Simulation summary

HSE06-D3(BJ)//r2SCAN+rVV10 predicts that (1-ethyl-1,4-cyclohexadiene)(ethylbenzene)ruthenium adsorbed on a full inhibitor layer of butylphosphonic acid (bound by BuPO3H2 + OH* → PC4H10O3* + H2O; 3.4 per nm²) on OH-terminated amorphous SiO2 (4.1 OH nm⁻²) (1.45 nm² cell) (remark: not checked against measurements; one patch of a glass that a learned potential made; the slab has a lower form) has an adsorption energy for molecular (undissociated) adsorption, negative if favorable of -0.97 eV. optB88-vdW//rev-vdW-DF2 gives the surface dissociation step CH3CCHC(CH3)O* + * → CH3CCHCCH3* + O* on Co/Si-terminated CoSi(100) (remark: the same calculation in rev-vdW-DF2 missed its lab check) an E_TS − E_IS, with the adsorbed reactant as initial state of 0.51 eV. HISS predicts that the P–H complex (P_{Si}–H_{i}) in beta-Si3N4 (net spin 0 μB at charge +2 and 1 μB at charge +1, in a metastable form at charge +2) (remark: a lower electronic state was found; it has rearranged away from the named sites; one charge is never the lowest (negative U); the pair isn't bound at some charges; the carrier changes its orbital on the way; one vibration describes it poorly; such barriers missed their lab check, and real ones can be far lower) has a height of the crossing point above the initial-state minimum in the configuration coordinate diagram, hole capture at q = +1 of 0.24 eV. DD-PBE0 on r2SCAN+rVV10 geometries predicts that the 8-formula-unit anatase TiO2 cell containing 2 In_Ti and 1 oxygen vacancy (V_O) (lowest arrangement found, stress-free, space group P1) (remark: not checked against measurements; the anatase cell is probably only metastable; the anatase cell is partly reconstructed) has a calculated energy band gap of 4.44 eV. PBEsol ΔSCF on r2SCAN+rVV10 geometries gives a C atom (bonded to H and 2 C, and to Al of the surface) of intact adsorbed benzene on bare α-Al2O3(0001) (coverage 0.73 per nm²) (remark: not checked against measurements) a core-level C 1s binding-energy shift (relative to C bonded to H and 2 C in gaseous C6H6) of 0.21 eV. r2SCAN on r2SCAN+rVV10 geometries gives reacted AlMe2(OiPr) (turned into C5H14AlO (with H from the slab, on O)) on TiN(111) with a mixed O/OH termination (O:OH = 2:1) filling all sites of the next N layer (coverage 1.08 per nm²) (remark: an idealized termination; other products may be lower) a work function with the adsorbate present of 3.43 eV. PBEsol on rescaled r2SCAN geometries (VASP) predicts that interstitial Cu at the antiphase boundary on (110) in GaP [F-43m] (after sliding sideways from the ideal structure, charge +1, relative to its lowest site in the bulk) (remark: not checked against measurements) has a site energy ΔE with a coordination shell of 3 P and 2 Ga, 1.6 Å from the central plane of the planar defect of 0.029 eV and a relative energy of the site adjacent to 4 phosphorus atoms at a distance of 4.9 Å from the middle of the fault of -0.023 eV. r2SCAN+rVV10 predicts that polar orthorhombic (Pca21) HfO2 with Ce on 12.5% of the cation sites, with the dopants filling adjacent cation planes in turn, normal to the polar phase's b axis (stress-free, Hf28Ce4O64 cell, uniform polarization reversal with oxygen crossing the cation planes, through Pbcm) (remark: not checked against measurements) has a ferroelectric switching barrier of 162.0 meV per formula unit, a ΔE between final and initial polarization states, E_final − E_initial, with dopants kept on their original sites of -0.2 meV per formula unit and a P_s along c (ΔP/2) of 71.7 μC cm⁻². ωB97M-V/SMD//B3LYP-D4 with no outer waters predicts that [RuF6]²⁻ dissolved in water (octahedral, triplet) has a highest occupied molecular orbital (HOMO) energy of -9.065 eV, an energy of the lowest unoccupied molecular orbital (which may be diffuse) of -0.777 eV, a gas-to-solution transfer energy (continuum solvent model) of -840.0 kJ/mol and a dipole moment (origin at the center of mass) of 0.00 D. DFT (LDA) predicts that perovskite-type SrTiO3 in which niobium replaces 1 of the titanium atoms and nitrogen replaces 1 of the oxygen atoms in 4 formula units (lowest arrangement found, stress-free, space group P4, pseudocubic axes a ≤ b ≤ c) (remark: not checked against measurements) has an a of 3.853 Å, a unit-cell dimension b of 3.853 Å, a unit cell parameter c of 3.964 Å, a V_cell/Z of 58.85 Å^3 and an average bond angle at the anions bridging octahedra of 168.6 degrees. DFT-r2SCAN predicts that F on O's site in amorphous In-Ga-Zn oxide (In:Ga:Zn = 5:1:6) (at an O site originally bonded to In at 2.14 Å, In at 2.20 Å, In at 2.21 Å) (remark: a learned potential made the glass; not checked against measurements; one site in one model) has an incorporation energy of ½F2 into the O vacancy (initial charge 0, final charge +1, Fermi energy at the CBM, negative if exothermic) of -4.83 eV and an incorporation energy of ½F2 into the O vacancy (initial charge +2, final charge +1, Fermi energy at the CBM, negative if exothermic) of -4.07 eV. rev-vdW-DF2 predicts that the band of the symmetric Si-H stretch of SiH2 bonded to Cl and Ge (one mode per cell) at the reacting site after the step SiH2Cl2(g) → SiH2Cl* + Cl* (at two bonded surface atoms (bare Ge and bare Ge)) on otherwise H-terminated Si(110) (1.3 nm² cell) (remark: not checked against measurements; the product may have lower forms) has an out-of-plane IR intensity per cell of 3.3 km/mol.